First-principles data

Within PBE, a neutral Cl vacancy in ZrBrCl (P4/nmm) (24-atom cell) is found to have an average outward displacement of the defect's nearest neighbors of -0.814 Å and a largest displacement of a host atom of 0.815 Å.
Within rev-vdW-DF2, the (11-20) surface of PbSnSSe (R3m) (6.3 Å film) is found to have a calculated Eg^dir of 0.642 eV.
KNaRb2S6 (Cm) was studied in PBEsol, where its effective mass of electrons equals 0.60 m0.
Within WC, the (11-20) surface plane of CSi3 (R3m) (slab thickness = 8.3 Å) (remark: doubtful: it includes the strain energy of another functional's geometry) is found to have a surface energy σ of 1.1 J/m2.
Al2RhRu (P4/mmm) was studied in SevenNet-0 (machine-learned potential) (remark: without LO-TO splitting), where its highest-frequency Γ mode without LO–TO splitting equals 372 cm⁻¹.
Within PBEsol, Co6Fe (R-3) (remark: doubtful) is found to have a magnetic moment per atom of 1.7 μ_B/atom.
Within PBEsol, a 2D form of MoSSe is found to have a calculated max. energy gap near EF of 1.608 eV and a calculated E_gap (HOMO-LUMO) of 1.608 eV.
Within PBE+D3(BJ), Sn substituting for Bi (site 1 of 2) in Bi2Sb2SeTe5 (Cm) (1 in 6) is found to have an a-axis length of 7.400 Å, a length of lattice vector b of 4.266 Å, a c lattice constant of 19.97 Å, an average of the 6 shortest interatomic distances from the doping site of 3.111 Å and a volume change per atom of -0.985 %.
Within PBEsol, Sb(Ga)× (site 1 of 3) in As5Ga3In3Sb (P3m1) (48-atom supercell, elemental reference states) (remark: doubtful) is found to have an E_form of 1.6 eV.
Within PBEsol, CoNi3RuSi10 (Imm2) is found to have an electronic density of states near the Fermi level (within about 0.4 eV) of 0.230 states/eV per atom and an E_mix (ref. Co2Ni3Si10 and Ru2Ni3Si10, both Immm) of -0.161 meV atom⁻¹.
Within PBE, the (11-20) surface plane of theta-NTa (slab thickness = 5.9 Å) is found to have a WF of 4.4 eV. In the lab, NTa (phase not stated) shows a work function of 4.3 eV (film, approximate, gate metal).
Within PBE, HfS4V (P2/m) is found to have an electronic density of states near the Fermi level (within about 0.2 eV) of 0.460 states/eV per atom, a spin polarisation of the electronic states near the Fermi level of 88.85 % and a largest on-site spin moment of 1.147 μB.
Within rVV10, GeSb2Se2Te2 (R3m) is found to have a hole effective mass (harmonic mean over directions) of 0.279 m0.
The (11-20) surface plane of LaO6Y3 (P3m1) (slab thickness = 7.4 Å) was studied in r2SCAN+rVV10, where its IP equals 4.4 eV.
Heusler AlNi2Ti was studied in PBE, where its electronic density of states near the Fermi level (within about 0.2 eV) equals 0.875 states/eV per atom and its average vF equals 3.016 10⁵ m/s.
Zn3SiSe (P3m1) was studied in rev-vdW-DF2, where its V/N equals 20 A^3/atom.
The (010) surface plane of Al4Cu5Ir (C2/m) (slab thickness = 8.0 Å) was studied in r2SCAN (remark: doubtful: it includes the strain energy of another functional's geometry), where its surface energy σ equals 1.5 J/m2.
CrMoN2 (P-3m1) was studied in PBE, where its V/N equals 9 A^3/atom.
B2 CoFe was studied in PBE, where its electronic density of states near the Fermi level (within about 0.2 eV) equals 0.682 states/eV per atom, its average vF equals 4.006 10⁵ m/s, its spin polarisation of the electronic states near the Fermi level equals -53.94 % and its largest on-site spin moment equals 2.802 μB. Experiment gives CoFe (Pm-3m) an ordered moment of 3 μB (CuZn type, for Fe, ordered state).
Within SevenNet-l3i5 (machine-learned potential), Cr5S5Te3 (Cm) is found to have a shear modulus (VRH average) of 25.81 GPa, a Young's modulus E in the Hill approximation of 66.35 GPa and a highest phonon frequency at q = 0 for the cell used in the calculation of 291.4 cm⁻¹.
N(B) (9-fold site) in B4Ta3 (Immm) (1 in every 20 substituted) was studied in r2SCAN, where its electronic density of states near the Fermi level (within about 0.4 eV) equals 0.258 states/eV per atom.
Within PET-OMat-S (machine-learned potential), B2 CrFe is found to have a V/N of 11 A^3/atom.
Within PW91, the (10-10) surface plane of Al6As3P2Sb (P31m) (slab thickness = 18.1 Å) is found to have a calculated Eg^dir of 1.547 eV.
Within PBE, the (110) surface plane of B2 HfRu (Pm-3m) (slab thickness = 11.4 Å) is found to have a WF of 4.3 eV.
Va(Si)× (next to 2 Pt, 2 Si, 2 Ti and 3 Zr) in PtSi4TiZr2 (Pm) (32-atom supercell, elemental reference states) was studied in r2SCAN, where its E_form equals 0.6 eV.
The (100) surface of CoNiSi2 (P21) (8.9 Å film) was studied in PBE, where its surface energy σ equals 1.9 J/m2.
Within PET-OMat-S (machine-learned potential), Co(Cu) (12-fold site) in cuprostibite (Cu2Sb) (-1.5% (001) epitaxial strain, dopant fraction 1/16) is found to have a substitution energy of 0.0 eV.
A sheet of NbMoSe4 (Cm) (2 layers) was studied in LDA, where its WF equals 5.8 eV.
Within PBE, the (11-20) surface plane of δ-NW (P-6m2) (slab thickness = 7.2 Å) is found to have a WF of 4.5 eV. When NW (phase not stated) is measured, the work function is 5 eV.
Within SevenNet-l3i5 (machine-learned potential), the (110) surface plane of rocksalt OZn (slab thickness = 10.7 Å) is found to have a surface energy σ of 1.4 J/m2.
The (11-20) surface plane of CdPbTe2 (R-3m) (slab thickness = 4.4 Å) was studied in PBEsol, where its calculated Eg^dir equals 1.503 eV.
tausonite (O3SrTi) was studied in PBE, where its B0 equals 170 GPa. In the lab, it shows a bulk modulus of 177 GPa (cubic perovskite, 298 K).